Calculated properties

Hf₅AlSn₂ in C2/c / HSE06 / average DOS within approximately ±0.4 eV of the Fermi level: 0.613 states/eV per atom